First-principles data

* cleavage of iodine from surface-bound SiI2CH2CHCH2, with SiICH2CHCH2 and I both staying adsorbed, on NiSi2(111) terminated by silicon: RPBE//rev-vdW-DF2 forward barrier Ea,fwd, referenced to the adsorbed reactant 0.60 eV
* amorphous InGaZnO4 containing one interstitial O2 molecule, vs. gas-phase O2, Fermi level set to the CB edge: DD-PBE0 (remark: a learned potential made the glass; not checked against measurements, and a related check on crystals missed; without dispersion) formation energy SD over void-adjacent sites (net charge 0) 0.45 eV, formation energy SD over void-adjacent sites (net charge -1) 0.30 eV, formation energy SD over void-adjacent sites (net charge -2) 0.31 eV
* monoclinic ZrO2 (space group P21/c), S on O's site, on the O site with 3 Zr neighbours at a mean 2.09 Å, net spin 1 μB at charge +1 and 0 μB at charge 0: HSE06 (remark: it has rearranged away from the named sites; one charge is never the lowest (negative U)) transition level ε(+1/0) measured from the VBM 1.61 eV, donor ionization energy (+1/0) 3.68 eV
* Si(110) surface with H termination, reaction PH3(g) + H* → PH2* + H2(g) (exchange with a surface group; the two bonds swap partners) at a surface Si atom, 1.25 nm² simulation cell: ωB97M-V//r2SCAN+rVV10 (remark: not checked against measurements) transition-state energy relative to the adsorbed state 2.60 eV, ETS relative to separated reactants 2.43 eV, barrier for the back reaction of the adsorbed products 2.57 eV, Ea,overall incl. desorption (largest energy increase from any state to a later one) 2.60 eV
* bare Ru(0001) surface, reaction Ru(EtCp)2 → C14H17Ru* + H* (by C-H scission; Ru(EtCp)2 = bis(ethylcyclopentadienyl)ruthenium) at a full inhibitor layer of isopropanol (bound by iPrOH → C3H7O* + ½ H2; 3.8 per nm²), less one molecule per cell,, 1.57 nm² periodic slab model: optB88-vdW//r2SCAN+rVV10 (remark: not checked against measurements; the inhibitors move aside, over an unknown barrier) energy change of reaction from isolated reactants to adsorbed products 0.19 eV
* As + Hg system (two neutral atoms in free space), lowest-lying state found, classical elastic scattering, repulsive part of the interaction, Hg initially at rest, vs. As lab kinetic energy: scalar-relativistic r2SCAN (remark: not checked against measurements) nuclear stopping cross section per target atom at a projectile energy of 137 eV 266 eV Å², nuclear stopping cross section per target atom at a projectile energy of 412 eV 523 eV Å², nuclear stopping cross section per target atom at a projectile energy of 1374 eV 993 eV Å², nuclear stopping cross section per target atom at a projectile energy of 4121 eV 1640 eV Å²
* Cu2O(100) model of the Cu native oxide, with 5.6 bridging OH sites per nm², reaction O-H* + MoOF4 → O-MoOF3* + HF, surface cell area 1.43 nm², p = 10 Pa: transition-state theory on HSE06-D3(BJ)//r2SCAN+rVV10 (remark: not checked against measurements; its electronic state is in doubt) kB T² d ln k_des/dT for the gaseous product at 250 °C 0.39 eV, log10 k in s⁻¹ for the product desorption step at 250 °C 11.8
* α-quartz SiO2 (space group P3221), F on O's site next to S on O's site, charge -1, atom: Si with 2 O at 1.66 to 1.67 Å, 1 F at 1.68 Å, 1 S at 2.30 Å and 1 Si at 2.39 Å, 1.1 Å from the defect: HSE06 ΔSCF on r2SCAN geometries (remark: such values missed their lab check; the frozen core may make Si's shifts 10 to 20% too large) Si 2p XPS chemical shift relative to the defect-free host -1.95 eV
* monoclinic ordered Ga0.125Al0.875N (space group Cm, #8), La incorporated on the Ga sublattice (La(Ga)), alloy with an ordered atomic arrangement: DD-RSH-CAM most positive thermodynamically stable charge state 2 e, minimum stable charge state 0.00 e
* bare C54-phase TiSi2(001), surface Si atom (bonded to 2 Si and 4 Ti, and to Si of the adsorbate; 0.1 Å below the adsorbate-free surface's top heavy atom) beside reacted trisilylamine (split into H8NSi3 (on Si and Ti) and H (on Si and Ti)), surface concentration Γ = 0.64 nm⁻²: r2SCAN on r2SCAN+rVV10 geometries (remark: the thin slab distorts; the surface is metastable, as it has a lower form; other products may be lower) initial-state Bader charge of Si (no core hole) -0.47 e, Bader charge on Si in the core-hole state, including the charge of the hole -1.43 e
* gas-phase ligand exchange between SiHCl3 and Si2H6 to form SiH2Cl2 and SiH3SiH2Cl: transition-state theory with Eckart tunneling on ωB97M-V//ωB97X-D3(BJ) (remark: not checked against measurements) log10 of the high-pressure-limit rate constant (cm³ molecule⁻¹ s⁻¹) at 100 °C -39.3, log10 of the high-pressure-limit rate constant (cm³ molecule⁻¹ s⁻¹) at 200 °C -34.0, log10 of the high-pressure-limit rate constant (cm³ molecule⁻¹ s⁻¹) at 300 °C -30.4, log10 of the high-pressure-limit rate constant (cm³ molecule⁻¹ s⁻¹) at 400 °C -27.9
* a-TiO2 slab with 4.1 surface OH per nm², reaction O-H* + HfCpCl3 → O-HfCl3* + CpH (HfCpCl3 = trichloro(cyclopentadienyl)hafnium), 1.46 nm² periodic slab model: ωB97M-V//r2SCAN+rVV10 (remark: not checked against measurements; one patch of a glass that a learned potential made) energy change of reaction from isolated reactants to adsorbed products -1.13 eV, reaction energy between isolated reactants and isolated products -0.47 eV, product desorption energy 0.66 eV
* hexagonal La2O3, Ni incorporated on the La sublattice (Ni(La)), lowest-energy configuration for each charge state: HSE06 (remark: the supercell may bias an open shell's anisotropy; not checked against measurements) ∂E^f/∂ε_biax, (001) plane, tensile ε > 0, q = -1, EF = VBM 101 meV/%, dE_f/dε for uniaxial stress ∥ [100] (ε > 0 in tension, q = -1, EF = E_VBM, min. over orientations) 4 meV/%, upper limit over orientations of the formation energy vs. tensile strain slope, uniaxial stress along [100], charge -1, Fermi energy at the valence band edge 34 meV/%
* gaseous WF5(OiPr), name: pentafluoro(isopropoxo)tungsten: binary-encounter-Bethe (BEB) theory on Hartree-Fock orbitals with an ωB97M-V threshold (remark: not checked against measurements; Hartree-Fock's electronic state may differ from DFT's) total ionisation cross section σ_ion for 12 eV electrons 0.00441 Å², total ionisation cross section σ_ion for 15 eV electrons 0.438 Å², total ionisation cross section σ_ion for 20 eV electrons 2.28 Å², total ionisation cross section σ_ion for 30 eV electrons 7.39 Å², total ionisation cross section σ_ion for 50 eV electrons 12.9 Å², total ionisation cross section σ_ion for 70 eV electrons 15.1 Å²
* attack of HF2⁻ on SiF3-CH(SiH3)2 (a cluster representing SiC or SiCO) with Si–C cleavage in water, extra explicit waters: 3, etchant: 1 M, mechanism: associative: PBE0-D3(BJ)/SMD//B3LYP-D4 (remark: this method missed its lab check; the change with temperature is unreliable) per-bond log10 TST rate (rate in s⁻¹) for 1 M etchant at T = 80 °C -4.0
* Nb + Lu system (two neutral atoms in free space), energetically most favorable electronic state identified: scalar-relativistic r2SCAN energy of the second-lowest electron configuration found relative to the lowest at r = 1.4 Å 0.16 eV, energy of the second-lowest electron configuration found relative to the lowest at r = 1.5 Å 0.50 eV, energy of the second-lowest electron configuration found relative to the lowest at r = 1.6 Å 0.51 eV, energy of the second-lowest electron configuration found relative to the lowest at r = 1.8 Å 0.28 eV, energy of the second-lowest electron configuration found relative to the lowest at r = 2 Å 0.21 eV, energy of the second-lowest electron configuration found relative to the lowest at r = 2.2 Å 0.03 eV
* gaseous TiClI, name: chloroiodotitanium: ωB97M-V//ωB97X-D3(BJ) (remark: a ground state's spin is unsure) E(anion, optimized) − E(anion, neutral geometry) -0.20 eV
* the reaction MoCl* → Mo* + Cl* on Mo(321) precovered with 16.2 Si per nm², 1.11 nm² cell: optB88-vdW//rev-vdW-DF2 (remark: the same calculation in rev-vdW-DF2 missed its lab check on clean surfaces' barriers; the surface itself rearranges; the layer rearranges into a higher form than its reference, and a lower one may exist) reverse reaction barrier with respect to separately adsorbed products 0.38 eV
* bare TiN(100), bis(ethylbenzene)molybdenum adsorbed, 1.16 nm² cell: transition-state theory on rev-vdW-DF2//r2SCAN+rVV10 (remark: not checked against measurements; a structure isn't fully relaxed) kB T² d ln k_des/dT for molecular desorption at 250 °C 0.93 eV, log10 of the molecular desorption rate constant in s⁻¹ at 150 °C 6.9, log10 of the molecular desorption rate constant in s⁻¹ at 250 °C 9.0, log10 of the molecular desorption rate constant in s⁻¹ at 350 °C 10.4, log10 of the molecular desorption rate constant in s⁻¹ at 450 °C 11.4
* a-InGaZnO (In:Ga:Zn = 1:3:2), In atom (neighbours O at 2.08, 2.11, 2.11, 2.14, 2.26 and 2.27 Å; nearest metal Ga at 3.08 Å; 5.13 Å from the defect) at an O vacancy holding one H (charge 0; as H on metal; the missing O was bonded to 1 In, 1 Ga and 1 Zn; nearest metals Zn at 1.8 Å, Ga at 1.8 Å, In at 2.5 Å, Ga at 3.1 Å and Zn at 3.2 Å): HSE06 on r2SCAN geometries (remark: not checked against measurements; a learned potential made the glass; this method's Ga and In couplings were 30 to 70% too small in two measured radicals; the isotropic part lacks core polarization; this form is never the stable one in HSE06) a_iso(¹¹⁵In) 69.5 MHz, smallest-magnitude principal value of the ¹¹⁵In hyperfine tensor 66.4 MHz, ¹¹⁵In hyperfine interaction along the principal axis of second-strongest coupling 66.7 MHz, largest-magnitude principal value of the ¹¹⁵In hyperfine tensor 75.5 MHz
* m-phase HfO2 (P21/c) containing scandium at 6.25% and tantalum at 6.25% of all cations, zero pressure, one Hf28Sc2Ta2O64 SQS: r2SCAN+rVV10 average QTAIM atomic charge of Sc 2.12 e, average QTAIM atomic charge of Hf 2.72 e, average QTAIM atomic charge of Ta 3.04 e, average QTAIM atomic charge of O -1.35 e
* Ti-doped polar orthorhombic HfO2 (Pca2₁) with Ti on 6.25% of cation sites, +1% biaxial strain relative to the polar phase's (111) plane, lowest-energy orientation for this phase, one Hf30Ti2O64 SQS cell: r2SCAN+rVV10 average QTAIM atomic charge of Ti 2.36 e, average QTAIM atomic charge of Hf 2.73 e, average QTAIM atomic charge of O -1.35 e
* the reaction CoCl* → Co* + Cl* on Si-terminated CoSi2(111) precovered with 2.7 Co per nm², 1.12 nm² cell: r2SCAN+rVV10//rev-vdW-DF2 (remark: this method puts whole depositions too far uphill; may include the slab's own magnetism; the program warned about an electronic state) reaction energy for separately adsorbed reactants and products 0.20 eV
* β-Si3N4(0001) surface terminated with 6.0 NH2 and 6.0 NH per nm², band of the antisymmetric C-H stretch of CH3 bonded to N (the higher in wavenumber of 2 such; 3 modes per cell) at the reacting site after the step N-H* + SiMe2(NMe2)2 → N-SiMe(NMe2)2* + CH4, slab model with a cell area of 1.5 nm²: r2SCAN+rVV10 (remark: the product may have lower forms) mean bond distance of the stretching bonds 1.092 angstrom, bond-parallel Cartesian force constant k∥ between the two bonded atoms 29.9 eV/Å²